Computed values

Calculations on Janus SnSSe (biaxially strained by +0.5% in the (0001) plane) with PBE+D3(BJ) yield an energy relative to the unstrained cell of 0.471 meV/atom and a mean in-plane stress, positive in tension of 0.636 GPa.
Calculations on H4NF (space group P6_3mc) (applied [1-100]–[0001] shear of +2.25%) with CHGNet 0.3.0+D3(BJ) (machine-learned potential) yield an energy relative to the unstrained cell of 0.029 meV/atom and a shear stress of 0.053 GPa.
Calculations on SnAlCr4C2 (space group P-6m2) (+2.4% biaxial strain in (0001), no Poisson relaxation) with PET-OMat-S (machine-learned potential) yield an energy relative to the unstrained cell of 12.81 meV/atom and a mean in-plane stress, positive in tension of 6.652 GPa.
With EAM (force field), we obtain for Mo2W (space group Fmmm) (biaxially strained by -1.5% in the (001) plane) an energy relative to the unstrained cell of 11.36 meV/atom and a mean in-plane stress, positive in tension of -7.903 GPa.
Calculations on CdPb5Te6 (space group C2/m) ([010] axis strained by +4.5%, remaining dimensions unchanged) with DFT (PBE) yield an energy relative to the unstrained cell of 11.99 meV/atom and a uniaxial stress, positive in tension of 2.257 GPa.
Calculations on GeSi7 (space group R3) (biaxially strained by -1.5% in the (0001) plane) with PET-OMat-S (machine-learned potential) yield an energy relative to the unstrained cell of 4.342 meV/atom and a mean in-plane stress, positive in tension of -2.580 GPa.
Calculations on α-Si3N4 (under uniaxial strain of -2.4% in the [11-20] direction) with GFN1-xTB (tight binding) yield an energy relative to the unstrained cell of 5.005 meV/atom and a uniaxial stress, positive in tension of -5.771 GPa.
Calculations on FeAl3Co4 (space group P4/mmm) (+3% biaxial strain in (100), no Poisson relaxation) with MACE-MPA-0 (machine-learned potential) yield an energy relative to the unstrained cell of 24.69 meV/atom and a mean in-plane stress, positive in tension of 10.49 GPa.
With DFT (PBEsol), we obtain for PdTi2ZrSi4 (space group Pm) (under uniaxial strain of -3% in the [010] direction) an energy relative to the unstrained cell of 6.377 meV/atom and a uniaxial stress, positive in tension of -4.178 GPa.
Calculations on SiSn (space group P3m1) (biaxially strained by -1.5% in the (0001) plane) with DFT (PBEsol) yield an energy relative to the unstrained cell of 6.018 meV/atom and a mean in-plane stress, positive in tension of -2.320 GPa.
With rigid-ion Morse (force field), we obtain for SnSiO4 (space group Cmmm) (under uniaxial strain of +1% in the [001] direction) an energy relative to the unstrained cell of 0.945 meV/atom and a uniaxial stress, positive in tension of 2.973 GPa.
Calculations on Cd3SeTe2 (space group P3m1) ([0001] axis strained by -3.6%, remaining dimensions unchanged) with DFT (PBEsol) yield an energy relative to the unstrained cell of 9.442 meV/atom and a uniaxial stress, positive in tension of -2.608 GPa.
With PET-OMAD-S (machine-learned potential), we obtain for AlIn2Y2N5 (space group R-3m) (biaxially strained by +1% in the (0001) plane) an energy relative to the unstrained cell of 2.841 meV/atom and a mean in-plane stress, positive in tension of 3.619 GPa.
Calculations on InScYN3 (space group P3m1) (biaxially strained by -1.6% in the (11-20) plane) with DFT (PBEsol) yield an energy relative to the unstrained cell of 8.518 meV/atom and a mean in-plane stress, positive in tension of -6.535 GPa.
Calculations on Ge3Si5 (space group Amm2) (+1.5% biaxial strain in the (001) plane) with GFN1-xTB (tight binding) yield an energy relative to the unstrained cell of 3.716 meV/atom and a mean in-plane stress, positive in tension of 1.704 GPa.
With CHGNet 0.3.0 (machine-learned potential), we obtain for Cd2AsCl (space group P3m1) (biaxially strained by -2.4% in the (0001) plane) an energy relative to the unstrained cell of 4.102 meV/atom and a mean in-plane stress, positive in tension of -0.777 GPa.